DFT results

Crystal	Symmetry	Case	Functional	Remark	Result
an O vacancy with added F near the interface of Al2O3 on GaN(0001)	-	1.1 Å into the amorphous Al2O3 from interface 1, the Ga face, (0001), of GaN against Al2O3	HISS	one site in one model; a metastable level in HSE06; includes a wider rearrangement of the stack; the same calculation in HSE06 missed its lab check	Fermi level position above the GaN VBM where the stable charge state changes between +1 and 0 4.06 eV
(101) surface of α-cristobalite SiO2 with 4.9 Q³ silanols per nm²	-	reaction Sn-O-H* + SiMe3(NMe2) → Sn-O-SiMe3* + HNMe2 (next cycle's ligand exchange; following O-H* + SnCl4 → O-SnCl3* + HCl and then O-SnCl3* + H2O → O-SnCl2(OH)* + HCl and then O-SnCl2(OH)* + H2O → O-SnCl(OH)2* + HCl and then O-SnCl(OH)2* + H2O → O-Sn(OH)3* + HCl; the grafted Sn is bonded to one O and one OH of the surface), in-plane supercell area of 1.63 nm²	rev-vdW-DF2//r2SCAN+rVV10	not checked against measurements; the reference surface relaxed to a lower form; the starting fragment isn't quite the equation's	E(separated products) − E(separated reactants) -0.79 eV; E(adsorbed products before desorption) − E(separated reactants) -1.08 eV; ΔE_des (gaseous product) 0.29 eV
wurtzite aluminum nitride	P6_3mc, No. 186	substitutional C impurity at the Al site, overall spin moment 1 μB when the defect charge is -2, 0 μB when it is -3, metastable arrangement when it is -2	HSE	one charge is never the lowest (negative U)	transition level ε(2−/3−) measured from the VBM 4.60 eV; transition level ε(2−/3−) measured down from the CBM 1.00 eV
zircon (ZrSiO4)	-	H interstitial defect, charge 0, spin 1/2, about C1 symmetry, nucleus: O with 1 Si at 1.61 Å and 2 Zr at 2.19 Å, 2.19 Å from the atom with the most spin	PBEsol on HSE06 geometries	this charge is never the stable one; the sign means little, as η is near 1	¹⁷O quadrupolar coupling constant C_Q -2.39 MHz
cuprite (dicopper oxide)	-	diffusion of interstitial Ge, path: the lowest for long-range travel, charge +2	GGA-PBEsol	a rival form or path lies close; not checked against measurements	ΔP_min, lowest principal value of the transition-state elastic dipole tensor less the orientational average of the ground-state one (P > 0 for expansion) -6.9 eV; middle eigenvalue of ΔP = P_saddle − ⟨P_ground state⟩, with ⟨ ⟩ the average over orientations (positive for lattice expansion) -6.9 eV; maximum eigenvalue of the elastic dipole difference P_saddle − ⟨P_gs⟩, with ⟨ ⟩ the average over orientations (positive = expansive) -2.1 eV
a-HfO2 (6.7 OH/nm²)	-	I atom (bonded to Ti; accepting 2 H bonds from O; one of 3 alike) of intact adsorbed TiI4, adsorbate coverage of 0.84 per nm²	r2SCAN ΔSCF on r2SCAN+rVV10 geometries	its lab check passed, but had no case like this; one small patch, and a learned potential made the glass	E_B(I 3d5/2) (adsorbate-free surface E_vac = 0, calibrated to one experimental line) 623.56 eV
silicon-doped c-SrTiO3 (Pm-3m) (Si on 6.25% of Ti sites, 1.0×10²¹ Si atoms per cm³)	-	neutral dopants in a periodic supercell, undoped r2SCAN lattice parameters, without SOC	r²SCAN	not checked against measurements	change in energy with doping of the lowest level arising from valence band edge splitting -0.044 eV; spectral weight of the lowest sublevel of the split valence band edge 13 %; shift of the second-lowest VBM sublevel (doped − undoped) 0.074 eV; share of the valence-band-edge spectral weight in the second-lowest split level 85 %
amorphous InGaZnO4 (cooled at 3 K/ps)	-	O atom (bonded to 2 In and 1 Ga; 2.50 Å from the defect) at an O vacancy holding one H (charge -1; as H on metal; the missing O was bonded to 2 In and 2 Zn; nearest metals In at 1.7 Å, Zn at 1.9 Å, In at 2.1 Å, Zn at 2.4 Å and Ga at 3.4 Å)	r²SCAN	such values missed their lab check; a learned potential made the glass; it may ionize in a larger cell; metals trap two of the electrons, and in HSE06 such forms are almost never as stable as charge +1	¹⁷O C_Q 5.42 MHz; electric field gradient asymmetry parameter 0.11